Simulation summary

crystal & space group & system & theory & result \\
\hline
Ba$_7$Nb(BO$_3$)$_6$ & R-3 & - & r²SCAN & number of electrons in occupied 2p states per O atom 5.0; centre of gravity of the occupied O 2p states with respect to the top of the valence band -4.92 eV \\
Ni$_2$Pd$_3$Cu$_3$ & Immm & - & r²SCAN & DOS at the Fermi level 0.74 per eV per atom \\
YAgAu$_2$Ga$_2$ & P-3m1 & - & r²SCAN & resistivity–mean free path product along the worst axis 12.6 ×10⁻¹⁶ Ω m² \\
BaLaAuSi$_3$ & Fmmm & - & r²SCAN & bulk modulus 76 GPa \\
YCuSi$_2$ & Cmcm & - & r²SCAN & volume 16.8 Å³ per atom \\
Ca2Ni2Zn & Immm & - & r²SCAN & spectral position of the reflectivity minimum 520 nm; reflectivity at the dip 51 % \\
Li2RhH4 & I4/mmm & - & r²SCAN & real part of the dielectric function at 633 nm 1.2; dielectric loss factor ε″ at 633 nm wavelength 9.6 \\
CoNi$_5$As & P4/mmm & - & r²SCAN & mean Bader effective charge Q$_B$ of Co 0.29 e; mean Bader effective charge Q$_B$ of Ni -0.01 e; mean Bader effective charge Q$_B$ of As -0.23 e \\
CeSBr$_3$ & C2/m & - & r2SCAN+U & formation energy -1.63 eV per atom \\
CaGe(BO$_3$)$_2$ & R-3 & - & r²SCAN & second-order elastic constant C$_{11}$ 342 GPa; second-order elastic constant C$_{12}$ 97.9 GPa; second-order elastic constant C$_{13}$ 81.6 GPa; second-order elastic constant C$_{33}$ 165 GPa; second-order elastic constant C$_{44}$ 53.7 GPa; second-order elastic constant C$_{14}$ 18.1 GPa \\
scheelite-type lithium yttrium molybdate & I-4 & - & r2SCAN + spin-orbit coupling & spin-splitting energy ΔE (VB) 0.00 meV; spin-orbit-induced spin splitting in the conduction band 0.00 meV \\
Mo$_4$Mn$_3$ & P6/mmm & - & r²SCAN & bandwidth of hyperbolic dispersion 0.00 eV; mean imaginary part of the interband dielectric function from 800 to 2500 nm 71 \\
FePd$_6$Au$_2$ & C2/m & - & r²SCAN & Fe 3d PDOS at E$_F$ (states/eV/Fe atom) 0.49; Pd 4d PDOS at E$_F$ (states/eV/Pd atom) 0.58; Au 5d PDOS at E$_F$ (states/eV/Au atom) 0.13 \\
Ru$_3$Ir$_7$ & C2/m & - & r²SCAN & interband contribution to ε$_2$ at 3 eV 21; interband contribution to ε$_2$ at 5 eV 6.4 \\
Mn$_2$Fe$_3$Al$_4$ & P-3m1 & - & r²SCAN & total magnetic moment per atom 1.49 Bohr magnetons per atom \\
Co$_4$ZnSi$_3$ & R3 & - & r²SCAN & total magnetic moment per atom 0.27 Bohr magnetons per atom \\
La$_2$PtGe & P2$_1$/m & - & r²SCAN & DOS at E$_F$ with SOC 0.31 per eV per atom \\
F-samarium disilicate & - & - & r²SCAN & formation energy -3.47 eV per atom \\
Fr$_2$BaNb$_2$O$_7$ & C2/m & - & r²SCAN & volume 17.5 Å³ per atom \\
Nb$_6$CoRu$_5$ & C2/m & 99Ru Mössbauer parameters & r²SCAN & site-averaged isomer shift δ$_{IS}$ (rel. to Ru metal) 0.07 mm/s \\
Yb$_4$Ru$_7$Sb$_6$ & Im-3m & - & r²SCAN & Yb 5d PDOS at E$_F$ (states/eV/Yb atom) 0.22; Yb 4f PDOS at E$_F$ (states/eV/Yb atom) 1.72; Ru 4d PDOS at E$_F$ (states/eV/Ru atom) 0.75; Sb 5s PDOS at E$_F$ (states/eV/Sb atom) 0.005; Sb 5p PDOS at E$_F$ (states/eV/Sb atom) 0.21 \\
LaMnRuC2 & I-4m2 & - & r²SCAN & mean imaginary part of the interband dielectric function from 800 to 2500 nm 24 \\
K$_3$LiHg$_2$F$_9$ & P-3m1 & - & HSE & calculated band gap in one spin channel 4.37 eV \\
SrCaMgSbAs & Cmc2$_1$ & - & r2SCAN+rVV10 & conduction-band effective mass along a 0.15 mₑ; electron effective mass along c 0.79 mₑ; b-axis electron effective mass 1.0 mₑ \\